r2SCAN+U predicts that MnO (space group Amm2) has a D_calc of 4.48 g cm⁻³. When MnO (cubic, Fm-3m) is measured, the density is 5.37 g/cm³ (298 K).

DFT-r2SCAN gives AgCrS₂ (silver chromium sulfide) (space group R-3m) a D_calc of 4.75 g cm⁻³ and a cohesive energy of the solid of 3.81 eV atom⁻¹.

DFT-r2SCAN gives NiPS3 (space group C2/m) a D_calc of 3.17 g cm⁻³, an energy above the convex hull of competing phases of -67 meV/atom and a cohesive energy of the solid of 3.80 eV atom⁻¹.

r2SCAN+rVV10 gives Th₂IrCl₂ (thorium iridium chloride) (space group P-3m1) a D_calc of 8.59 g cm⁻³, a cohesive energy of the solid of 6.34 eV atom⁻¹ and an electronic DOS g(EF) of 0.576 per eV per atom.

DFT-r2SCAN predicts that LaCrSe₃ (lanthanum chromium selenide) (space group Pnma) has a D_calc of 6.02 g cm⁻³ and a cohesive energy of the solid of 4.56 eV atom⁻¹.

r2SCAN+rVV10 gives Ca2Y2S5 (space group P4/m) a D_calc of 3.19 g cm⁻³, an energy above the convex hull of competing phases of 75 meV/atom and a cohesive energy of the solid of 5.54 eV atom⁻¹.

r2SCAN+U gives Fe₄F₁₁ (iron fluoride) (space group P1) a D_calc of 3.28 g cm⁻³ and an energy above the convex hull of competing phases of 70 meV/atom.

DFT-r2SCAN predicts that the Cs-Nb-Sn compound Cs₂NbSn₅ (space group Cmcm) has a D_calc of 4.63 g cm⁻³, a cohesive energy of the solid of 3.21 eV atom⁻¹ and an electronic DOS g(EF) of 0.583 per eV per atom.